{"formula": "amorphous InGaZnO4", "case": "O atom (of a hydroxyl; neighbours Ga at 1.95 Å (which has 4 O), In at 2.24 Å (6 O), In at 2.57 Å (5 O); H at 0.969 Å; 0.97 Å from the defect) at interstitial H (charge +1; as a hydroxyl; nearest metals Ga at 2.5 Å, In at 2.6 Å, In at 2.8 Å, Zn at 2.8 Å and Ga at 2.8 Å)", "xc": "LAK with a full core hole on r²SCAN geometries", "remark": "such values missed their lab check; a learned potential made the glass", "O K-edge XANES onset shift (same atom, with defect minus without) [eV]": 2.24, "centre-of-gravity shift of the O K-edge absorption spectrum with respect to the same atom in the defect-free cell [eV]": 0.81}
{"formula": "a-InZnO (In:Zn = 1:3)", "case": "O atom (neighbours Zn at 1.84 Å (which has 3 O), Zn at 2.01 Å (4 O), Zn at 2.08 Å (4 O), Zn at 2.35 Å (5 O); 3.54 Å from the defect) at an O vacancy (charge +2; the missing O was bonded to 1 In and 3 Zn; nearest metals In at 2.1 Å, Zn at 2.3 Å, Zn at 2.7 Å, Zn at 3.1 Å and Zn at 3.2 Å)", "xc": "LAK with a full core hole on r²SCAN geometries", "remark": "such values missed their lab check; a learned potential made the glass", "O K-edge XANES onset shift (same atom, with defect minus without) [eV]": -0.48, "centre-of-gravity shift of the O K-edge absorption spectrum with respect to the same atom in the defect-free cell [eV]": -0.32}